{"compound": "monoclinic Hf₂Se₄Te₂V", "space_group": "C2/m", "system": "at 6 GPa", "method": "r2SCAN+D3(BJ)", "longest center-to-vertex distance in the Se coordination polyhedron [Å]": 2.567, "relative volume change [%]": -11.96}
{"compound": "monoclinic MnSe₄Si", "space_group": "C2/m", "system": "+1% biaxial strain in the (100) plane", "method": "rVV10", "longest center-to-vertex distance in the Se coordination polyhedron [Å]": 2.520, "out-of-plane strain ε⊥ for the (100) orientation [%]": -1.319}
{"compound": "triclinic OSe₃Te", "space_group": "P1", "system": "+3% biaxial strain in the (001) plane", "method": "PBEsol", "longest center-to-vertex distance in the Se coordination polyhedron [Å]": 2.826, "out-of-plane strain ε⊥ for the (001) orientation [%]": -1.252}
{"compound": "orthorhombic Ni₂SeTeY₇", "space_group": "Imm2", "method": "r2SCAN", "longest center-to-vertex distance in the Se coordination polyhedron [Å]": 3.196}
{"compound": "monoclinic AsRuSe", "space_group": "P2₁", "system": "+3% biaxial strain in the (001) plane", "method": "HSE06", "longest center-to-vertex distance in the Se coordination polyhedron [Å]": 2.635, "out-of-plane strain ε⊥ for the (001) orientation [%]": -1.356}
{"compound": "monoclinic Ge₄Se₅Sn", "space_group": "C2/m", "system": "+0.5% uniaxial strain along [100]", "method": "r2SCAN", "longest center-to-vertex distance in the Se coordination polyhedron [Å]": 2.948, "average transverse strain [%]": -0.167}
{"compound": "monoclinic AgGaSe₃Zn", "space_group": "Cm", "system": "+1.5% uniaxial strain along [010]", "method": "HSE06", "longest center-to-vertex distance in the Se coordination polyhedron [Å]": 2.665, "average transverse strain [%]": -0.441}
{"compound": "orthorhombic Mo₃S₆Se₂W", "space_group": "Imm2", "system": "at 1 GPa", "method": "r2SCAN+D3(BJ)", "longest center-to-vertex distance in the Se coordination polyhedron [Å]": 2.520, "relative volume change [%]": -2.013}